Compound	System	Theory	Remark	Result
4H-carborundum	Cl-As pair (ClC–AsSi), 4H polytype, charge -1, spin 1/2, on the hexagonal site of C and the hexagonal site of Si, about C1 symmetry, nucleus: Si with 4 C at 1.88 to 1.89 Å, 2.67 Å from the atom with the most spin	DD-PBE0 on HSE06 geometries	-	N↑ − N↓ in the atom's Voronoi cell 0.057 electrons
the reaction TaF5* → TaF4* + F* on Si-terminated TaSi2(10-12) precovered with 17.7 Ta per nm²	1.53 nm² cell	harmonic transition-state theory on optB88-vdW//rev-vdW-DF2	the same calculation in rev-vdW-DF2 missed its lab check on clean surfaces' barriers; an adsorbed state may be short-lived; the layer has a lower arrangement that the search missed; the surface itself rearranges; a lower path, on which other bonds change too, may exist; may be too fast, as any rise to the separated fragments isn't counted	log10(k1/s⁻¹), forward step, T = 200 °C 7.1; log10(k1/s⁻¹), forward step, T = 300 °C 8.0; log10(k1/s⁻¹), forward step, T = 400 °C 8.7